Calculated properties

With a dielectric-dependent hybrid+SOC, we obtain for LaScO3/La0.5Bi0.5LuO3 on La0.5Bi0.5LuO3(001) a valence band offset Ev(first layer) − Ev(second layer) of -0.657 eV, a calculated bandgap of the first layer of 5.948 eV and a calculated bandgap of the second layer of 3.986 eV.

With r²SCAN, we obtain for tellurium replacing germanium at the interface between NiGe(001) and Ge(001) (1.03×10¹⁴ per cm²) (remark: the contact is strongly strained; an idealized interface; this method failed its lab check) an E(Ge site, interior of Ge) − E(main interface site) of 2.45 eV, a substitutional impurity energy in the seventh atomic plane of germanium, referenced to the principal interface site of 2.07 eV, a substitutional impurity energy in the third atomic plane of germanium, referenced to the principal interface site of 0.80 eV, an E(Ge site, 2nd atomic layer of Ge) − E(main interface site) of 0.32 eV, an E(Ge site, 1st atomic layer of Ge) − E(main interface site) of 0.14 eV and an energy relative to the main interface site (Ge site, third atomic layer of NiGe) of 0.00 eV.

Calculations on SrSe (100)/MoSe2 (0001) with r2SCAN+rVV10 yield an ideal work of separation of 0.35 J/m2, a closest atomic contact across the interface of 3.44 angstrom and an interface dipole of -0.19 eV.

Calculations on ZnSe (100)/Ca3Ti2O7 (100) with r2SCAN+rVV10 yield an ideal work of separation of 1.13 J/m2, a closest atomic contact across the interface of 1.93 angstrom and an interface dipole of 2.20 eV.